organosilicate glass (SiCOH) with CH3/Si = 2/3 (Si27C18O45H54 model), one CO molecule, at one cell's lowest site, centred 2.99 Å from the nearest atom of the undisturbed glass, closest contact C to H 2.83 Å, at rest by r²SCAN+rVV10 (remark: the glass is a bond-switching model) → harmonic wavenumber of the guest with the glass held still (highest mode) 2180 cm-1, harmonic wavenumber of the guest with the glass held still (2nd highest mode) 130 cm-1, harmonic wavenumber of the guest with the glass held still (3rd highest mode) 100 cm-1, harmonic wavenumber of the guest with the glass held still (4th highest mode) 80 cm-1, harmonic wavenumber of the guest with the glass held still (5th highest mode) 70 cm-1, harmonic wavenumber of the guest with the glass held still (6th highest mode) 40 cm-1
densified a-SiO2, one Ne atom, at one cell's bottleneck, in a ring of 8 Si and 8 O atoms, centred 1.85 Å from the nearest atom of the undisturbed glass, closest contact Ne to O 2.28 Å, at the transition state by r²SCAN+rVV10 (remark: the glass is a bond-switching model) → harmonic wavenumber of the guest with the glass held still (highest mode) 340 cm-1, harmonic wavenumber of the guest with the glass held still (2nd highest mode) 200 cm-1